Simulation summary

derived from Eliashberg theory (on r²SCAN's linear response, with PBEsol's spin-orbit correction) run on cubic Nb12Sn3Bi (Fm-3), spin-orbit: if heavy finished: thermodynamic critical field H_c at 0 K = 603 mT